{"compound": "gaseous SiOCl", "system": "name: chlorooxosilicon", "method": "ωB97X-D3(BJ)", "Si-O distance [Å]": 1.520, "Si-Cl distance [Å]": 2.044, "Cl-Si-O angle [degrees]": 125}